First-principles data

[HSE06 ΔSCF on r²SCAN geometries] monoclinic HfO₂, point defect Pb_Hf, charge -2, atom: Pb with 7 O at 2.25 to 2.55 Å, part of the defect (remark: such values missed their lab check, which had only other elements; the frozen core may make Pb's shifts too large): Pb 4f core-level binding energy shift relative to substitutional Pb on the Hf site in charge state 0 = -2.01 eV
[PBEsol ΔSCF on r²SCAN geometries] β-Si3N4 (space group P63/m), Pb on Si's site, charge -2, atom: Pb with 4 N at 2.23 to 2.59 Å, part of the defect (remark: such values missed their lab check, which had only other elements; the frozen core may make Pb's shifts too large): Pb 4f core-level binding energy shift relative to substitutional Pb on the Si site in charge state 0 = -2.06 eV